First-principles data

We ran HSE06 hybrid DFT on a La-for-Ba substitution (La_Ba) in BaSrGe2 in Pmc2_1 (1/8 substitution) and found that its substitution energy is -0.32 eV. When Be substituting for Cu in MgCu2SiSe4 in Pmn21 (1 in 8) is calculated with r²SCAN+SOC (remark: doubtful: it includes the strain energy of another functional's geometry), the substitution energy is 0.85 eV.